Q: What does PET-OMat-S+D3(BJ) (machine-learned potential) give for H6InGaN2F6 (Cm) (+1% biaxial strain in the (001) plane)?
A: The E_strain is 0.360 meV atom⁻¹ and the avg. in-plane stress (+ = tension) is 0.568 GPa.

Task: estimate the MEAM (force field) result for Pt7Co (Fm-3m) (+2% (001) biaxial strain, out-of-plane dimension fixed).
Answer: E_strain 19.38 meV atom⁻¹ and avg. in-plane stress (+ = tension) 9.971 GPa